Calculated properties

formula, symmetry, system, functional, remark, result
Y2TaNbSi2, "P-4m2, tetragonal", -, hybrid DFT (HSE06), without LO-TO splitting, ω_max(Γ) 320 1/cm
AgBi2F8, C2/m, at 20 GPa, mBEEF, "doubtful: the average over energy may be far from the value at the Fermi level itself, and can even change the other way", density of states within about 0.4 eV of the Fermi energy 0.254 states/eV per atom
BaAu2VSe4, I222, spins ferromagnetic, hybrid DFT (HSE06), -, maximum atom-resolved spin moment 1.171 μB
B2NP, -, sheet, DFT (r2SCAN), without LO-TO splitting, ω_max(Γ) 1182 1/cm